Calculated properties

[DFT (r2SCAN)] interstitial H near the interface of amorphous Al2O3 on amorphous SiO2, 0.3 Å into the amorphous SiO2 from interface 2, bonded to 1 O at charge +1, bonded to 1 Al at charge -1 (remark: one site in one model; the same calculation in HSE06 missed its lab check): transition level above valence band of amorphous Al2O3 (+1/-1) = 3.03 eV